DFT results

compound & system & theory & remark & result \\
\hline
InGaZnO$_4$ (amorphous, quench rate = 3 K/ps) & Zn atom (bonded to 4 O at 1.94 to 2.09 Å), quenched sample no. 6, free of defects & r2SCAN meta-GGA & such values missed their lab check; a learned potential made the glass; the sign means little, as η is near 1 & ⁶⁷Zn NQCC (C_Q) -12.1 MHz; asymmetry parameter of the nuclear quadrupole interaction 0.90 \\
amorphous In-Zn-O with In:Zn = 1:2 & Zn atom (bonded to 4 O; 3.15 Å from the defect) at interstitial H (charge -1; as a hydroxyl; nearest metals Zn at 2.4 Å, Zn at 2.5 Å, Zn at 2.5 Å, Zn at 2.5 Å and In at 3.1 Å) & HSE06 on r2SCAN geometries & such values missed their lab check; a learned potential made the glass; it may ionize in a larger cell; metals trap two of the electrons, and in HSE06 such forms are almost never as stable as charge +1; includes a lasting rearrangement of the glass & ⁶⁷Zn NQCC (C_Q) -14.6 MHz \\
amorphous Ga-Zn-O with Ga:Zn = 1:5 & Zn atom (bonded to 4 O at 1.90 to 2.08 Å), quenched sample no. 4, free of defects & HSE06 on r2SCAN geometries & such values missed their lab check; a learned potential made the glass & ⁶⁷Zn NQCC (C_Q) 24.2 MHz \\
amorphous Ga-Zn-O with Ga:Zn = 1:2 & Zn atom (bonded to 4 O at 1.92 to 2.10 Å), quenched sample no. 7, free of defects & HSE06 on r2SCAN geometries & such values missed their lab check; a learned potential made the glass; the sign means little, as η is near 1 & ⁶⁷Zn NQCC (C_Q) 19.0 MHz \\
amorphous In-Ga-Zn oxide (In:Ga:Zn = 1:3:6) & Zn atom (bonded to 4 O; 3.54 Å from the defect) at an O vacancy (charge +2; the missing O was bonded to 1 In and 3 Zn; nearest metals Zn at 2.2 Å, Zn at 2.2 Å, Zn at 2.3 Å, In at 2.4 Å and Zn at 3.0 Å) & HSE06 on r2SCAN geometries & such values missed their lab check; a learned potential made the glass; includes a lasting rearrangement of the glass & ⁶⁷Zn NQCC (C_Q) 13.8 MHz \\
amorphous Ga-Zn-O with Ga:Zn = 1:1 & Zn atom (bonded to 3 O and 2 H; to 4 O without the defect; 1.76 Å from the defect) at an O vacancy holding two H (charge 0; as two H on metals; the missing O was bonded to 2 Ga and 1 Zn; nearest metals Ga at 1.8 Å, Zn at 2.0 Å, Zn at 3.0 Å, Zn at 3.1 Å and Ga at 3.2 Å) & LAK on r2SCAN geometries & such values missed their lab check; a learned potential made the glass; includes a lasting rearrangement of the glass & ⁶⁷Zn NQCC (C_Q) 33.9 MHz \\
amorphous mixed oxide of indium, gallium and zinc in the atomic proportions 5:1:6 & Zn atom (bonded to 4 O at 1.89 to 2.07 Å), quenched sample no. 7, free of defects & r2SCAN meta-GGA & such values missed their lab check; a learned potential made the glass & ⁶⁷Zn NQCC (C_Q) -17.7 MHz; asymmetry parameter of the nuclear quadrupole interaction 0.77 \\
amorphous Ga-Zn oxide (Ga:Zn = 2:1) & Zn atom (bonded to 4 O; to 5 O without the defect; 2.11 Å from the defect) at an O vacancy (charge +2; the missing O was bonded to 2 Ga and 1 Zn; nearest metals Ga at 2.1 Å, Zn at 2.1 Å, Ga at 2.5 Å, Zn at 2.8 Å and Ga at 3.1 Å) & LAK on r2SCAN geometries & such values missed their lab check; a learned potential made the glass; includes a lasting rearrangement of the glass; the sign means little, as η is near 1 & ⁶⁷Zn NQCC (C_Q) 19.9 MHz \\
amorphous In-Zn-O with In:Zn = 1:5 & Zn atom (bonded to 4 O; 3.70 Å from the defect) (the lower in coupling of 2 such) at an O vacancy with one H 2.3 Å away (charge -1; as H on metal; the missing O was bonded to 1 In and 4 Zn; the metals nearest to the vacant site are Zn at 1.5 Å, Zn at 1.7 Å, Zn at 2.0 Å, Zn at 2.4 Å and In at 2.4 Å) & LAK on r2SCAN geometries & such values missed their lab check; a learned potential made the glass; it may ionize in a larger cell; metals trap two of the electrons, and in HSE06 such forms are almost never as stable as charge +1 & ⁶⁷Zn NQCC (C_Q) -22.5 MHz \\
amorphous In-Ga-Zn oxide (In:Ga:Zn = 3:2:1) & Zn atom (bonded to 4 O; 2.57 Å from the defect) at interstitial H (charge -1; as a hydroxyl; nearest metals Ga at 2.3 Å, Ga at 2.6 Å, Zn at 2.6 Å, Ga at 2.7 Å and In at 2.9 Å) & LAK on r2SCAN geometries & such values missed their lab check; a learned potential made the glass; it may ionize in a larger cell; metals trap two of the electrons, and in HSE06 such forms are almost never as stable as charge +1 & ⁶⁷Zn NQCC (C_Q) 22.3 MHz \\
amorphous mixed oxide of indium, gallium and zinc in the atomic proportions 1:1:4 & Zn atom (bonded to 4 O at 1.94 to 2.10 Å), quenched sample no. 5, free of defects & HSE06 on r2SCAN geometries & such values missed their lab check; a learned potential made the glass & ⁶⁷Zn NQCC (C_Q) 29.9 MHz \\
amorphous In-Zn-O with In:Zn = 1:1 & Zn atom (neighbours O at 1.85, 1.86, 2.13 and 2.15 Å; nearest metal Zn at 2.77 Å; 2.11 Å from the defect) at an O vacancy (charge +2; the missing O was bonded to 1 In and 2 Zn; nearest metals Zn at 2.0 Å, Zn at 2.1 Å, In at 2.2 Å, Zn at 3.4 Å and Zn at 3.6 Å) & r2SCAN meta-GGA & such values missed their lab check; a learned potential made the glass & ⁶⁷Zn NQCC (C_Q) -39.0 MHz; asymmetry parameter of the nuclear quadrupole interaction 0.22 \\
amorphous In-Ga-Zn oxide (In:Ga:Zn = 2:1:1) & Zn atom (bonded to 4 O; 3.72 Å from the defect) at an O vacancy holding one H (charge -1; as H on metal; the missing O was bonded to 1 Ga and 2 Zn; nearest metals Zn at 1.6 Å, Ga at 1.6 Å, Zn at 2.6 Å, Zn at 2.7 Å and Zn at 3.4 Å) & LAK on r2SCAN geometries & such values missed their lab check; a learned potential made the glass; it may ionize in a larger cell; metals trap two of the electrons, and in HSE06 such forms are almost never as stable as charge +1 & ⁶⁷Zn NQCC (C_Q) 17.9 MHz \\
amorphous In-Zn-O with In:Zn = 1:3 & Zn atom (neighbours O at 1.95, 1.95, 2.01 and 2.04 Å; nearest metal Zn at 2.78 Å; 2.17 Å from the defect) at interstitial H (charge +1; as a hydroxyl; nearest metals Zn at 2.2 Å, Zn at 2.3 Å, Zn at 2.5 Å, Zn at 2.7 Å and Zn at 2.7 Å) & LAK on r2SCAN geometries & such values missed their lab check; a learned potential made the glass; the sign means little, as η is near 1 & ⁶⁷Zn NQCC (C_Q) 10.8 MHz; asymmetry parameter of the nuclear quadrupole interaction 0.96 \\
amorphous mixed oxide of indium, gallium and zinc in the atomic proportions 2:1:3 & Zn atom (bonded to 4 O; 3.00 Å from the defect) at interstitial H (charge -1; as H on metal; nearest metals Zn at 1.6 Å, Zn at 1.7 Å, Zn at 2.8 Å, Zn at 2.8 Å and Ga at 3.0 Å) & r2SCAN meta-GGA & such values missed their lab check; a learned potential made the glass; usually not the lowest form at this charge & ⁶⁷Zn NQCC (C_Q) -18.3 MHz; asymmetry parameter of the nuclear quadrupole interaction 0.82 \\
amorphous mixed oxide of indium, gallium and zinc in the atomic proportions 5:1:3 & Zn atom (bonded to 4 O; 3.15 Å from the defect) at an O vacancy holding one H (charge -1; as H on metal; the missing O was bonded to 1 In, 1 Ga and 1 Zn; nearest metals Zn at 1.5 Å, In at 2.1 Å, Ga at 2.5 Å, Zn at 3.3 Å and Zn at 3.4 Å) & LAK on r2SCAN geometries & such values missed their lab check; a learned potential made the glass; it may ionize in a larger cell; metals trap two of the electrons, and in HSE06 such forms are almost never as stable as charge +1 & ⁶⁷Zn NQCC (C_Q) 20.8 MHz \\
amorphous mixed oxide of indium, gallium and zinc in the atomic proportions 1:1:2 & Zn atom (bonded to 4 O; 2.66 Å from the defect) at interstitial H (charge -1; as a hydroxyl; nearest metals Zn at 2.5 Å, Zn at 2.5 Å, Zn at 2.7 Å, Ga at 2.8 Å and In at 3.1 Å) & LAK on r2SCAN geometries & such values missed their lab check; a learned potential made the glass; it may ionize in a larger cell; metals trap two of the electrons, and in HSE06 such forms are almost never as stable as charge +1; includes a lasting rearrangement of the glass & ⁶⁷Zn NQCC (C_Q) 9.2 MHz \\
amorphous mixed oxide of indium, gallium and zinc in the atomic proportions 1:4:1 & Zn atom (bonded to 4 O; 3.76 Å from the defect) at an O vacancy holding one H (charge -1; as H on metal; the missing O was bonded to 1 In, 1 Ga and 1 Zn; nearest metals Ga at 1.5 Å, In at 1.8 Å, Zn at 2.3 Å, In at 3.4 Å and Ga at 3.6 Å) & r2SCAN meta-GGA & such values missed their lab check; a learned potential made the glass; metals trap two of the electrons, and in HSE06 such forms are almost never as stable as charge +1; the sign means little, as η is near 1 & ⁶⁷Zn NQCC (C_Q) 21.5 MHz; asymmetry parameter of the nuclear quadrupole interaction 0.93 \\